r2SCAN meta-GGA gives lead cadmium tin sulfide (Pb5CdSn2S8) (Cm) an electron effective mass m* of 0.21 m_0.

r²SCAN+D3(BJ) gives C2H7ClN4O4Te (P-1) an electron effective mass m* of 3.46 m_0.

r2SCAN meta-GGA gives BaScCuSe3 (Cmcm) (-3% uniaxial strain along [100]) an electron effective mass m* of 0.64 m_0.

HSE06 hybrid DFT gives thortveitite-type magnesium pyroarsenate (uniaxially strained by +2% along [010]) an electron effective mass m* of 0.41 m_0.

LAK predicts that C10H8N6 (P21) (remark: doubtful) has an electron effective mass m* of 3.46 m_0.

HLE17 predicts that rock-salt calcium oxide has an electron effective mass m* of 0.67 m_0. Experimentally, CaO (phase not stated) has an electron mass of 0.5 m_e (700 K, Hall mobility).

r2SCAN meta-GGA predicts that F2 H2 O1 V2 (C2/c) (shear strain of +3.6% between the [010] and [001] directions) (remark: doubtful) has an electron effective mass m* of 4.82 m_0.

DFT (PBEsol) gives boron oxide-I (uniaxially strained by -1.5% along [0001]) an electron effective mass m* of 1.64 m_0.

r²SCAN+D3(BJ)-ATM gives C5H4N2O3Se2 (P-1) (in the C5H4N2O3S2 lattice) an electron effective mass m* of 2.33 m_0.

HSE06+D3(BJ) gives C14H22CuN4 (P-1) (at 1 GPa) (remark: doubtful: the cell isn't fully relaxed) an electron effective mass m* of 4.11 m_0.

DFT (PBEsol) predicts that scandium indium aluminum nitride (ScIn3AlN5) (Imm2) has an electron effective mass m* of 0.12 m_0.

rVV10 predicts that γ-tellurium dioxide (P212121) (+2% strain along the [001] axis, no transverse cell relaxation) (remark: doubtful: it relaxed to a cell whose proportions differ from the given one's by over 8%) has an electron effective mass m* of 0.63 m_0.

r²SCAN+D3(BJ) predicts that C3H6N10O3 (P1) (at 8 gigapascals) (remark: doubtful) has an electron effective mass m* of 4.47 m_0.

DFT (PBEsol) gives CsOsF6 (R-3m) (remark: doubtful: two programs disagree under PBEsol) an electron effective mass m* of 4.92 m_0.

r2SCAN meta-GGA gives 2H-YCuO2 (-1.5% isotropic strain within the (0001) plane) an electron effective mass m* of 0.73 m_0.

HISS predicts that Se1 Te7 Zn8 (Pmm2) has an electron effective mass m* of 0.15 m_0.